Calculated properties

Compound & System & Theory & WBI(Si–H_leaving) & q$_{IAO}$(central Si) [e] & Charge of the departing H atom in the intrinsic atomic orbital basis [e] \\
\hline
the third intermediate in the aqueous cleavage of the Si-H bond of SiF3-H by HF2⁻ with NH4⁺ & 3 further explicit waters, etchant at 1 mol/L, its parts already together, associative path; at this point: adduct & ωB97M-V/SMD//B3LYP-D4 & 0.84 & 1.80 & -0.23 \\